With TASK, we obtain for Si on Ga's site near the interface of amorphous Al2O3 on β-Ga2O3(-201) (2.3 Å into the β-Ga2O3 from interface 1) (remark: one site in one model; shallow levels aren't counted) a stable charge across the gap of β-Ga2O3 of 1 e.